[r2SCAN + spin-orbit coupling] Cr4InAlC2 [P-6m2, no. 187]: anisotropy constant K = -0.49 MJ/m³, magneto-crystalline anisotropy energy E_MCA = -0.077 meV per magnetic atom
[r2SCAN + spin-orbit coupling] HfTaMnFe [P4mm, no. 99]: anisotropy constant K = -2.13 MJ/m³, magneto-crystalline anisotropy energy E_MCA = -0.79 meV per magnetic atom